Crystal, Case, Theory, Remark, net charge on O from ground-state IAO population analysis [e]
atomistic model 2 of SiO2 on the (001) surface of silicon, O atom (bonded to 2 Si at 1.61 to 1.62 Å with an angle of 133°; 2.2 Å from the defect's centre; 5.2 Å into the amorphous SiO2 from the interface) at an O vacancy (charge 0; 3.9 Å into the amorphous SiO2 from the interface) in a stack, hybrid DFT (HSE06), one small model of the interface, -0.93
HfO2/SiO2 on Si(110), O atom (bonded to 2 Si at 1.63 Å with an angle of 135°; 1.6 Å into the amorphous SiO2 from the Si/SiO2 interface at the channel's upper face) in a stack, hybrid DFT (HSE06), one small model of the interface, -0.93